Computed values

MoPt<sub>2</sub>Ni intermetallic (P4/mmm, No. 123) by PBEsol (remark: doubtful: differences from other cells or methods may come from unequal k-meshes, smearings or other settings) -> G<sub>VRH</sub> 135.2 GPa, Hill-averaged Young's modulus 348.3 GPa, stiffness matrix element C11 510.2 GPa, stiffness matrix element C12 126.0 GPa, stiffness matrix element C13 201.7 GPa, stiffness matrix element C33 391.4 GPa
RePt<sub>5</sub> intermetallic (Cmmm, No. 65) by PET-OMat-S (machine-learned potential) -> G<sub>VRH</sub> 87.27 GPa, Hill-averaged Young's modulus 234.8 GPa, Poisson's ratio (Voigt–Reuss–Hill average) 0.345, longitudinal wave speed c<sub>L</sub> in a polycrystal 4.215 km/s, polycrystalline transverse sound velocity 2.049 km/s, Debye temperature derived from elastic moduli 275.1 K
AlBNAs (R3m, No. 160) by PBEsol -> G<sub>VRH</sub> 103.2 GPa, Hill-averaged Young's modulus 252.6 GPa, stiffness matrix element C11 337.3 GPa, stiffness matrix element C12 72.85 GPa, stiffness matrix element C13 51.50 GPa
In<sub>4</sub>GaSb<sub>3</sub>Te<sub>3</sub> (Pmm2, No. 25) by PBEsol -> G<sub>VRH</sub> 15.75 GPa, Hill-averaged Young's modulus 40.27 GPa, highest phonon frequency at q = 0 for the cell used in the calculation 210.9 1/cm, mixing energy relative to Ga<sub>5</sub>Sb<sub>3</sub>Te<sub>3</sub> and In<sub>5</sub>Sb<sub>3</sub>Te<sub>3</sub> in the Pmm2 structure -4.199 meV atom⁻¹, Poisson's ratio (Voigt–Reuss–Hill average) 0.278, longitudinal wave speed c<sub>L</sub> in a polycrystal 3.006 km/s
rubidium potassium calcium hydride (RbKCaH<sub>4</sub>) (I4mm, No. 107) by SevenNet-l3i5 (machine-learned potential) -> G<sub>VRH</sub> 13.34 GPa, Hill-averaged Young's modulus 32.38 GPa, stiffness matrix element C11 39.90 GPa, stiffness matrix element C12 10.07 GPa, stiffness matrix element C13 9.53 GPa, stiffness matrix element C33 32.18 GPa
Na<sub>2</sub>HgGeSSe<sub>3</sub> (Cm, No. 8) by PET-OMat-S (machine-learned potential) -> G<sub>VRH</sub> 8.80 GPa, Hill-averaged Young's modulus 23.24 GPa, highest phonon frequency at q = 0 for the cell used in the calculation 349.7 1/cm, Poisson's ratio (Voigt–Reuss–Hill average) 0.321, longitudinal wave speed c<sub>L</sub> in a polycrystal 2.719 km/s, polycrystalline transverse sound velocity 1.397 km/s
Y<sub>2</sub>BiSbTe<sub>6</sub> (Pm, No. 6) by SevenNet-0 (machine-learned potential) -> G<sub>VRH</sub> 11.24 GPa, Hill-averaged Young's modulus 30.60 GPa, Poisson's ratio (Voigt–Reuss–Hill average) 0.361, longitudinal wave speed c<sub>L</sub> in a polycrystal 2.855 km/s, polycrystalline transverse sound velocity 1.331 km/s, Debye temperature derived from elastic moduli 138.6 K
calcium cadmium fluoride (CaCd<sub>3</sub>F<sub>8</sub>) (Pm-3m, No. 221) by r2SCAN -> G<sub>VRH</sub> 37.02 GPa, Hill-averaged Young's modulus 99.67 GPa, highest phonon frequency at q = 0 for the cell used in the calculation 405.5 1/cm, mixing energy relative to CaF<sub>2</sub> and CdF<sub>2</sub> in the Fm-3m structure 1.697 meV atom⁻¹, Poisson's ratio (Voigt–Reuss–Hill average) 0.346, longitudinal wave speed c<sub>L</sub> in a polycrystal 5.332 km/s
CuGe2Sb3 (Imm2) by PET-MAD-S 1.6 (machine-learned potential) -> G<sub>VRH</sub> 20.13 GPa, Hill-averaged Young's modulus 53.18 GPa, Poisson's ratio (Voigt–Reuss–Hill average) 0.321, longitudinal wave speed c<sub>L</sub> in a polycrystal 3.660 km/s, polycrystalline transverse sound velocity 1.879 km/s, Debye temperature derived from elastic moduli 206.7 K
Sr<sub>2</sub>AlAsO<sub>6</sub> (Fm-3m, No. 225) by r2SCAN -> G<sub>VRH</sub> 133.5 GPa, Hill-averaged Young's modulus 323.9 GPa, Poisson's ratio (Voigt–Reuss–Hill average) 0.213, longitudinal wave speed c<sub>L</sub> in a polycrystal 7.961 km/s, polycrystalline transverse sound velocity 4.809 km/s
Li<sub>2</sub>ScBS<sub>4</sub> (I-4, No. 82) by MACE-MPA-0+D3(BJ) (machine-learned potential) -> G<sub>VRH</sub> 16.13 GPa, Hill-averaged Young's modulus 44.02 GPa, stiffness matrix element C11 72.54 GPa, stiffness matrix element C12 36.77 GPa, stiffness matrix element C13 50.80 GPa, stiffness matrix element C33 69.15 GPa
Hf<sub>4</sub>AlC<sub>2</sub>Se (P-6m2, No. 187) by PET-OMAD-S (machine-learned potential) -> G<sub>VRH</sub> 100.6 GPa, Hill-averaged Young's modulus 244.2 GPa, stiffness matrix element C11 270.1 GPa, stiffness matrix element C12 74.78 GPa, stiffness matrix element C13 84.73 GPa, stiffness matrix element C33 250.7 GPa
Hg<sub>3</sub>SSe<sub>2</sub> (I-4m2, No. 119) by LDA -> G<sub>VRH</sub> 14.99 GPa, Hill-averaged Young's modulus 41.51 GPa, stiffness matrix element C11 86.67 GPa, stiffness matrix element C12 38.64 GPa, stiffness matrix element C13 54.20 GPa, stiffness matrix element C33 69.45 GPa
GaAlSb2 (P21/m) by PET-MAD-S 1.6+D3(BJ) (machine-learned potential) -> G<sub>VRH</sub> 27.49 GPa, Hill-averaged Young's modulus 70.57 GPa, Poisson's ratio (Voigt–Reuss–Hill average) 0.284, Vickers hardness (empirical model) 4.150 GPa, longitudinal wave speed c<sub>L</sub> in a polycrystal 4.319 km/s, polycrystalline transverse sound velocity 2.373 km/s [experiment: Al0.5Ga0.5Sb (alloy, F-43m): Knoop hardness = 335 kgf/mm² (polycrystal)]
TiRuAl intermetallic (P-62m, No. 189) by MACE-MPA-0 (machine-learned potential) -> G<sub>VRH</sub> 38.14 GPa, Hill-averaged Young's modulus 105.2 GPa, stiffness matrix element C11 199.4 GPa, stiffness matrix element C12 159.2 GPa, stiffness matrix element C13 92.62 GPa, stiffness matrix element C33 215.0 GPa
In<sub>3</sub>BNP<sub>3</sub> (Cm, No. 8) by MACE-MPA-0 (machine-learned potential) -> G<sub>VRH</sub> 18.69 GPa, Hill-averaged Young's modulus 49.24 GPa, highest phonon frequency at q = 0 for the cell used in the calculation 749.9 1/cm, Poisson's ratio (Voigt–Reuss–Hill average) 0.317, longitudinal wave speed c<sub>L</sub> in a polycrystal 3.836 km/s, polycrystalline transverse sound velocity 1.985 km/s